{"formula": "amorphous InGaZnO4 (quenching rate = 3 K/ps) containing one interstitial O2 molecule", "case": "adjacent to a void, where the charge 0 state is a triplet O2 molecule with no metal bound to either O", "xc": "HSE06", "remark": "a learned potential made the glass; not checked against measurements, and a related check on crystals missed; one site in one model", "effective U parameter (correlation energy) [eV]": 0.30}
{"formula": "O2 molecule at an interstitial site in amorphous InGaZnO with an In:Ga:Zn ratio of 4:2:3", "case": "adjacent to a void, where the charge 0 state is a triplet O2 molecule with no metal bound to either O", "xc": "HSE06 (relaxed in HSE06)", "remark": "a learned potential made the glass; not checked against measurements, and a related check on crystals missed; one site in one model", "effective U parameter (correlation energy) [eV]": 0.52}
{"formula": "N on O's site in amorphous In-Ga-Zn oxide (In:Ga:Zn = 10:1:1)", "case": "at an O site originally bonded to In at 2.09 Å, In at 2.15 Å, In at 2.18 Å", "xc": "r²SCAN", "remark": "a learned potential made the glass; not checked against measurements, and a related check on crystals missed; a single hole may be bound too weakly; one site in one model", "effective U parameter (correlation energy) [eV]": 0.52}
{"formula": "interstitial O near the a-Al2O3/a-InGaZn4O7 interface", "case": "distance to interface 2 = 5.4 Å, in a-Al2O3, CN(O) = 1 at q = +2, CN(Al) = 4 at q = -2", "xc": "HSE06", "remark": "one site in one model; the defect moves or rebonds away from this site; not converged with the cell's size; its depth differs with its charge; this method missed its lab check", "U_eff (q = -1) [eV]": -1.50}
{"formula": "molecular O2 at an interstitial site in a-Ga2O3", "case": "adjacent to a void, where the charge 0 state is a triplet O2 molecule with no metal bound to either O", "xc": "HSE06 (relaxed in HSE06)", "remark": "a learned potential made the glass; not checked against measurements, and a related check on crystals missed; one site in one model", "effective U parameter (correlation energy) [eV]": 0.04}
{"formula": "O vacancy near the amorphous SiO2/amorphous InGaZnO4 interface", "case": "d = 1.5 Å from interface 2 into a-SiO2, local coordination 2 × Si", "xc": "r²SCAN", "remark": "one site in one model; includes a wider rearrangement of the stack; the carrier is trapped on other atoms nearby; a lower state of another sort isn't counted; not converged with the cell's size; the same calculation in HSE06 missed its lab check", "U_eff (q = +1) [eV]": -1.85}
{"formula": "oxygen interstitial defect in amorphous In-Ga-Zn oxide of metal composition In:Ga:Zn = 5:1:6", "case": "at a site where it rests at charge 0 as a peroxide ion, with O bonded to In at 2.17 Å, Zn at 2.21 Å, In at 2.55 Å, and O bonded to In at 2.13 Å, In at 2.38 Å, In at 2.41 Å", "xc": "DD-PBE0", "remark": "a learned potential made the glass; not checked against measurements, and a related check on crystals missed; a single hole may be bound too weakly; one site in one model", "effective U parameter (correlation energy) [eV]": -0.83}
{"formula": "interstitial O near the a-HfO2/a-In3GaZn2O8 interface", "case": "1.8 Å into the amorphous In3GaZn2O8 from interface 1, bonded to 1 Hf + 1 In + 1 O at charge +2, bonded to 2 Hf + 1 Zn at charge -2", "xc": "HSE06", "remark": "one site in one model; its depth differs with its charge; this method missed its lab check", "U_eff (q = +1) [eV]": 0.72, "U_eff (q = 0) [eV]": 1.76, "U_eff (q = -1) [eV]": -0.79}